First-principles data

r²SCAN predicts that Cu₃(P₂O₇)₂ (P-1) has a shear modulus of 32.6 GPa, an elastic modulus (E) of 77.1 GPa, a Poisson's ratio σ of 0.18, a density ρ of 3.70 g/cm3, an inverse volume compressibility of 30.9 GPa and a universal anisotropy factor AU of 4.0.
r²SCAN gives La₄NiCu₃ (Pm) a volume-specific absorption cross-section σ_abs/V of a small sphere in H₂O (400–700 nm) of 20 μm²/μm³ and a volume-specific absorption cross-section σ_abs/V of a small sphere in H₂O (700–1350 nm) of 4.3 μm²/μm³.